Simulation summary

Q: What does ωB97M-V/SMD//B3LYP-D4 with no outer waters give for [Mn(HO2)(H2O)5]+ in aqueous media (octahedral, sextet, ligand bound by 1 O, protonated at O; ligand, in any protonation state: peroxide)?
A: The partial charge on Mn from IAO population analysis is 1.45 e, the IAO charge on the HO2 ligand is -0.77 e, the IAO group charge averaged over the water ligands is 0.07 e, the highest IAO charge on any H atom is 0.433 e and the unpaired spin population on the Mn atom is 4.79.

Q: What does ωB97M-V/SMD//B3LYP-D4 with no outer waters give for the aqueous [Mn(OH)4(H2O)2]⁻ ion (octahedral, quintet) (remark: a structure keeps a stray imaginary mode)?
A: The partial charge on Mn from IAO population analysis is 1.63 e, the IAO group charge averaged over the hydroxide ligands is -0.68 e, the IAO group charge averaged over the water ligands is 0.04 e, the highest IAO charge on any H atom is 0.416 e and the unpaired spin population on the Mn atom is 3.87.

Q: What does ωB97M-V/SMD//B3LYP-D4 with no outer waters give for aqueous [Mn(NH3)3(H2O)3]²⁺ (octahedral, sextet)?
A: The partial charge on Mn from IAO population analysis is 1.44 e, the average IAO charge per NH3 ligand is 0.12 e, the IAO group charge averaged over the water ligands is 0.07 e, the highest IAO charge on any H atom is 0.429 e and the unpaired spin population on the Mn atom is 4.81.

Q: What does ωB97M-V/SMD//B3LYP-D4 with no outer waters give for the aqueous [MnCl(H2O)5]²⁺ ion (octahedral, quintet)?
A: The partial charge on Mn from IAO population analysis is 1.67 e, the Knizia IAO charge on the ligated Cl atom is -0.47 e, the IAO group charge averaged over the water ligands is 0.16 e, the highest IAO charge on any H atom is 0.458 e and the unpaired spin population on the Mn atom is 3.93.

Q: What does ωB97M-V/SMD//B3LYP-D4 with no outer waters give for the aqueous [Mn(NH3)(OH)(H2O)4]²⁺ ion (octahedral, quintet)?
A: The partial charge on Mn from IAO population analysis is 1.68 e, the intrinsic atomic orbital charge on the ammonia ligand is 0.27 e, the IAO group charge averaged over the water ligands is 0.13 e, the IAO fragment charge of the hydroxido ligand is -0.46 e, the highest IAO charge on any H atom is 0.451 e and the unpaired spin population on the Mn atom is 3.91.

Task: estimate the ωB97M-V/SMD//B3LYP-D4 with no outer waters result for [MnCl(OH)(H2O)4]+ in aqueous media (octahedral, quintet).
Answer: partial charge on Mn from IAO population analysis 1.63 e, Knizia IAO charge on the ligated Cl atom -0.64 e, IAO fragment charge of the hydroxido ligand -0.48 e, IAO group charge averaged over the water ligands 0.12 e, highest IAO charge on any H atom 0.439 e and unpaired spin population on the Mn atom 3.89

Q: What does ωB97M-V/SMD//B3LYP-D4 with no outer waters give for [Mn(C2H4NO2)(H2O)4]+ in aqueous media (octahedral, sextet, ligand bound by 1 amine N and 1 carboxyl O; ligand, in any protonation state: glycinate)?
A: The partial charge on Mn from IAO population analysis is 1.45 e, the intrinsic atomic orbital charge on the glycinate ligand is -0.77 e, the IAO group charge averaged over the water ligands is 0.08 e, the highest IAO charge on any H atom is 0.433 e and the unpaired spin population on the Mn atom is 4.80.

Task: estimate the ωB97M-V/SMD//B3LYP-D4 with no outer waters result for Mn(NH3)6³⁺ (aq) (octahedral, quintet).
Answer: partial charge on Mn from IAO population analysis 1.65 e, average IAO charge per NH3 ligand 0.22 e, highest IAO charge on any H atom 0.360 e and unpaired spin population on the Mn atom 3.98

Q: What does ωB97M-V/SMD//B3LYP-D4 with no outer waters give for [MnCl(OH)(H2O)4]⁰(aq) (octahedral, sextet) (remark: a structure keeps a stray imaginary mode)?
A: The partial charge on Mn from IAO population analysis is 1.40 e, the Knizia IAO charge on the ligated Cl atom is -0.81 e, the IAO group charge averaged over the water ligands is 0.04 e, the IAO fragment charge of the hydroxido ligand is -0.75 e, the highest IAO charge on any H atom is 0.428 e and the unpaired spin population on the Mn atom is 4.79.